First-principles data

La4YGa5 (P4/mmm), (101) surface, 14.4 Å film by r2SCAN → N(E) within ~0.2 eV of E_F 0.647 states/eV per atom